Simulation summary

KTaS3 (R3m) was studied in PET-OMAD-S (machine-learned potential) (remark: doubtful; without LO-TO splitting), where its ω_max(Γ) equals 345 cm-1.
Ge2SSe (Pmn21) was studied in rVV10 (remark: without LO-TO splitting), where its ω_max(Γ) equals 285 cm-1.